Computed values

We ran r2SCAN on Pt5CuSi [P4/mmm] and found that its interband ε2 (0.5 eV) is 95, its interband ε2 (0.75 eV) is 46, its interband ε2 (1 eV) is 35, its interband ε2 (1.25 eV) is 29, its interband ε2 (1.5 eV) is 26 and its interband ε2 (2 eV) is 20.
We ran HSE06 on Ba2Mn(AsO4)2 [P-1] and found that its calculated least direct gap is 3.78 eV.
We ran r2SCAN on tetragonal Al₁₆Co₃La₄ [No. 123] and found that its states at the Fermi level per eV per atom of its element (La 5d) is 0.26, its states at the Fermi level per eV per atom of its element (La 4f) is 0.054, its states at the Fermi level per eV per atom of its element (Co 3d) is 0.37 and its states at the Fermi level per eV per atom of its element (Al 3p) is 0.14.
When hexagonal Ba₃Bi₂N₂Sr₃ [No. 194] is calculated with r2SCAN+rVV10, the elastic constant (C11) is 80.7 GPa, the elastic constant (C12) is 17.0 GPa, the elastic constant (C13) is 17.0 GPa, the elastic constant (C33) is 90.3 GPa and the elastic constant (C44) is 29.8 GPa.